{"formula": "Ta/N co-substituted tetragonal ZrO2 of space group P42/nmc, with Ta on 3.12% of cation sites and N on 1.56% of anion sites", "case": "fully relaxed, single Zr31TaO63N SQS", "xc": "LDA", "remark": "not checked against measurements", "one third of the trace of the optical dielectric tensor": 5.68}